Calculated properties

PBEsol+DMFT run on AuMnLa2N [P4/mmm, tetragonal] finished: largest long-lived d-shell local moment in the paramagnetic state = 3.572 Bohr magnetons, instantaneous d-shell moment (maximum over sites) = 3.737 Bohr magnetons
PBEsol+DMFT run on Mn3SnC [Cmcm] finished: largest long-lived d-shell local moment in the paramagnetic state = 2.767 Bohr magnetons, instantaneous d-shell moment (maximum over sites) = 3.124 Bohr magnetons
PBEsol+DMFT run on SnFeRuZr(110) surface [F-43m, cubic], 8.9 Å thick film finished: largest long-lived d-shell local moment in the paramagnetic state = 1.747 Bohr magnetons, instantaneous d-shell moment (maximum over sites) = 2.291 Bohr magnetons, effective mass enhancement = 2.529
PBEsol+DMFT run on CuNi2Te2S4 [Cm, monoclinic] finished: largest long-lived d-shell local moment in the paramagnetic state = 0.078 Bohr magnetons, instantaneous d-shell moment (maximum over sites) = 1.064 Bohr magnetons, effective mass enhancement = 1.077